Crystal & Space group & Theory & Volume [Å³/atom] \\
\hline
CsBaCl$_3$ & P4/mbm & PET-OMAD-S (machine-learned potential) & 38.7 \\
Ca$_4$LaYSe$_6$ & C2/m & r2SCAN & 26.0 \\